At the DFT (PBEsol) level, LaAuSi (space group P-6m2) shows a bulk elastic modulus of 96 GPa.